Experimentally, unstrained ZnSe (cubic, F-43m) has a band gap of 2.67 eV (300 K). HSE06@PBE predicts that ZnSe (+2.4% [110] uniaxial strain, lateral dimensions fixed) has a calculated band gap Eg of 2.19 eV.

LDA predicts that YGa3 (Pm-3m) (on the lattice of ScGa3) (remark: doubtful) has a mean carrier speed at the Fermi energy of 7.029 10⁵ m/s.

Experiment gives Cu3Se2 (P-421m) a formation enthalpy of -96.8 kJ/mol (298 K). PET-OMat-S (machine-learned potential) gives Cu3Se2 (P-421m) a ΔHf of -0.15 eV atom⁻¹.

PBEsol gives LaRu3SiSb (P-6m2) (+0.8% uniaxial strain along [1-100]) an average transverse strain of -0.232 %.